Computed values

| compound | theory | density of states within about 0.2 eV of the Fermi energy [states/eV per atom] | mean magnitude of the group velocity on the Fermi surface [10⁵ m/s] | E − E(P63/mmc) [meV per atom] |
|---|---|---|---|---|
| zinc-blende NbN | DFT-PBEsol | 0.657 | 3.890 | 484.1 |